DFT results

Crystal, Symmetry, System, Method, Remark, Result
V3Te (vanadium telluride), #223, -, r2SCAN, -, K0 191 GPa
RbNaMg2P2 (rubidium sodium magnesium phosphide), #99, -, PBEsol, doubtful, static dielectric constant 14
Ag5Li, Pmmm, -, r2SCAN, -, volumetric mass density 8.958 g/cm3; avg. NN distance rNN 2.829 Å; cell length a 2.850 Å; cell length b 4.113 Å; unit cell dimension c 8.637 Å; mean distance d_avg of the 12 nearest atoms from the Li site 2.860 Å
Ga7AlN5As3, #156, -1.5% biaxial strain in the (0001) plane, HSE06, -, calculated band gap 0.0 eV